{"formula": "a-InGaZnO₄ (cooling rate 3 K/ps)", "case": "O atom (bonded to 1 Ga and 3 Zn; 3.44 Å from the defect) at an O vacancy (charge 0; the missing O was bonded to 2 In and 1 Zn; nearest metals In at 1.8 Å, In at 1.9 Å, Zn at 2.0 Å, Ga at 3.0 Å and Zn at 3.4 Å)", "xc": "LAK on r2SCAN geometries", "remark": "such values missed their lab check; a learned potential made the glass", "quadrupole coupling C_Q of ¹⁷O [MHz]": 3.64}